Ta4Au in Fmmm, +0.8% biaxial strain in the (001) plane by MS-B86bl => density of electronic states g(E) within roughly 0.2 eV on either side of the Fermi level 0.937 states/eV per atom